Simulation summary

crystal	case	theory	remark	Gibbs adsorption energy within the harmonic approximation at 200 °C and 10 Pa [eV]	Gibbs adsorption energy within the harmonic approximation at 300 °C and 10 Pa [eV]	Gibbs adsorption energy within the harmonic approximation at 400 °C and 10 Pa [eV]
CH3CH(CH3)CH2CH(CH3)CH3 adsorbed on the Ru(0001) surface	-	rev-vdW-DF2	this method missed its lab check on binding energies	0.41	0.66	0.90
MoCl4 adsorbed on Si-terminated hexagonal MoSi2(10-11)	-	RPBE//rev-vdW-DF2	the same calculation in rev-vdW-DF2 missed its lab check on binding energies; the surface itself rearranges; some starts fell apart, so it may be short-lived	0.67	0.95	1.24
Rh(MeCp)(chd) adsorbed on Rh(211)	chd: 1,3-cyclohexadiene	optB88-vdW//rev-vdW-DF2	the same calculation in rev-vdW-DF2 missed its lab check on binding energies	-1.68	-1.38	-1.08
BCl3 adsorbed on the Mo(111) surface	-	optB88-vdW//rev-vdW-DF2	the same calculation in rev-vdW-DF2 missed its lab check on binding energies	-1.42	-1.18	-0.94